Ag2HgGeSe3S (Cm), holes by HSE06 with spin–orbit coupling → (S²σ/τ)_max at T = 300 K 14 ×10¹⁰ W/(m K² s), (S²σ/τ)_max at T = 600 K 39 ×10¹⁰ W/(m K² s), (S²σ/τ)_max at T = 900 K 59 ×10¹⁰ W/(m K² s)
Pt2SeS3 (C2/m), holes by r2SCAN with spin–orbit coupling (remark: The undoped crystal's own electrons and holes change the coefficient by 10 μV/K or more up to 10¹⁹ per cm³ at 900 K, and the second set's often at heavier doping and lower temperature too. Those values, of which some even have their sign reversed, hang on the gap, and on giving electrons and holes the same relaxation time. r2SCAN usually makes a gap too narrow. HSE06 gives these bands a gap of 1.45 eV) → (S²σ/τ)_max at T = 300 K 20 ×10¹⁰ W/(m K² s), (S²σ/τ)_max at T = 600 K 38 ×10¹⁰ W/(m K² s), (S²σ/τ)_max at T = 900 K 53 ×10¹⁰ W/(m K² s)
CsCa(N3)3·H2O (P-1), CB electrons by HSE06 with spin–orbit coupling → (S²σ/τ)_max at T = 300 K 8.7 ×10¹⁰ W/(m K² s), (S²σ/τ)_max at T = 600 K 13 ×10¹⁰ W/(m K² s), (S²σ/τ)_max at T = 900 K 14 ×10¹⁰ W/(m K² s)
Rb2HgSnTe4 (I-42m), CB electrons by r2SCAN with spin–orbit coupling (remark: The undoped crystal's own electrons and holes change the coefficient by 10 μV/K or more up to 10¹⁸ per cm³ at 900 K, and the second set's often at heavier doping and lower temperature too. Those values hang on the gap, and on giving electrons and holes the same relaxation time. r2SCAN usually makes a gap too narrow. HSE06 gives these bands a gap of 1.00 eV) → (S²σ/τ)_max at T = 300 K 5.8 ×10¹⁰ W/(m K² s), (S²σ/τ)_max at T = 600 K 17 ×10¹⁰ W/(m K² s), (S²σ/τ)_max at T = 900 K 24 ×10¹⁰ W/(m K² s)
Ni2Sc2O7 (Fd-3m), electrons by r2SCAN+U with spin–orbit coupling (remark: The undoped crystal's own electrons and holes change the coefficient by 10 μV/K or more up to 10¹⁹ per cm³ at 900 K, and the second set's often at heavier doping and lower temperature too. Those values hang on the gap, and on giving electrons and holes the same relaxation time. HSE06 gives these bands a gap of 1.99 eV) → (S²σ/τ)_max at T = 300 K 8.2 ×10¹⁰ W/(m K² s), (S²σ/τ)_max at T = 600 K 20 ×10¹⁰ W/(m K² s), (S²σ/τ)_max at T = 900 K 33 ×10¹⁰ W/(m K² s)
wurtzite GaAs (P63mc), electrons by r2SCAN with spin–orbit coupling → (S²σ/τ)_max at T = 300 K 18 ×10¹⁰ W/(m K² s), (S²σ/τ)_max at T = 600 K 62 ×10¹⁰ W/(m K² s), (S²σ/τ)_max at T = 900 K 120 ×10¹⁰ W/(m K² s)
ZnInGaTe2Se2 (P1), hole-type charge carriers by HSE06 with spin–orbit coupling → maximum PF/τ at 300 K with a Seebeck coefficient of at least 100 μV/K in magnitude 6.0 ×10¹⁰ W/(m K² s)
GeTe2 (I-42d), hole-type charge carriers by HSE06 with spin–orbit coupling → (S²σ/τ)_max at T = 300 K 5.9 ×10¹⁰ W/(m K² s), (S²σ/τ)_max at T = 600 K 20 ×10¹⁰ W/(m K² s), (S²σ/τ)_max at T = 900 K 36 ×10¹⁰ W/(m K² s)
HfS2 (Fd-3m), hole-type charge carriers by HSE06 with spin–orbit coupling → (S²σ/τ)_max at T = 300 K 8.2 ×10¹⁰ W/(m K² s), (S²σ/τ)_max at T = 600 K 29 ×10¹⁰ W/(m K² s), (S²σ/τ)_max at T = 900 K 51 ×10¹⁰ W/(m K² s)
Ba3TiS5 (I4/mcm), hole-type charge carriers by HSE06 with spin–orbit coupling → maximum PF/τ at 300 K with a Seebeck coefficient of at least 100 μV/K in magnitude 6.2 ×10¹⁰ W/(m K² s)
Ba2InO3Br (P4/nmm), hole-type charge carriers by r2SCAN with spin–orbit coupling → (S²σ/τ)_max at T = 300 K 7.1 ×10¹⁰ W/(m K² s), (S²σ/τ)_max at T = 600 K 13 ×10¹⁰ W/(m K² s), (S²σ/τ)_max at T = 900 K 22 ×10¹⁰ W/(m K² s)
BaSnS2 (P21/c), CB electrons by r2SCAN with spin–orbit coupling → (S²σ/τ)_max at T = 300 K 10 ×10¹⁰ W/(m K² s), (S²σ/τ)_max at T = 600 K 28 ×10¹⁰ W/(m K² s), (S²σ/τ)_max at T = 900 K 42 ×10¹⁰ W/(m K² s)
ordered AgBSe0.5S1.5 (C2), hole-type charge carriers by HSE06 with spin–orbit coupling → (S²σ/τ)_max at T = 300 K 21 ×10¹⁰ W/(m K² s), (S²σ/τ)_max at T = 600 K 54 ×10¹⁰ W/(m K² s), (S²σ/τ)_max at T = 900 K 78 ×10¹⁰ W/(m K² s)
ZrOS (P213), electrons by HSE06 with spin–orbit coupling → (S²σ/τ)_max at T = 300 K 19 ×10¹⁰ W/(m K² s), (S²σ/τ)_max at T = 600 K 42 ×10¹⁰ W/(m K² s), (S²σ/τ)_max at T = 900 K 61 ×10¹⁰ W/(m K² s)
Pb2Ti3O8 (C2/m), CB electrons by r2SCAN with spin–orbit coupling → maximum PF/τ at 300 K with a Seebeck coefficient of at least 100 μV/K in magnitude 5.4 ×10¹⁰ W/(m K² s)
NbGa3 (I4/mmm), holes by r2SCAN with spin–orbit coupling (remark: The undoped crystal's own electrons and holes change the coefficient by 10 μV/K or more up to 10²¹ per cm³ at 300 K, up to 10²¹ at 600 K and up to 10²¹ at 900 K, and the second set's often at heavier doping and lower temperature too. Those values, of which some even have their sign reversed, hang on the overlap, and on giving electrons and holes the same relaxation time. HSE06 gives these bands no gap) → (S²σ/τ)_max at T = 300 K 1.9 ×10¹⁰ W/(m K² s), (S²σ/τ)_max at T = 600 K 5.3 ×10¹⁰ W/(m K² s), (S²σ/τ)_max at T = 900 K 8.4 ×10¹⁰ W/(m K² s)